Computed values

When a (100)-oriented film of intermetallic HfWNi$_4$ (about 8 Å thick ({001} on the underlying tetragonal axes), with Co for the outermost Ni) is calculated with DFT-PBEsol, the mean nearest-neighbour distance is 2.487 Å, the distance between the outermost atomic planes is 6.338 Å and the substituent–host NN distance in the slab is 2.410 Å.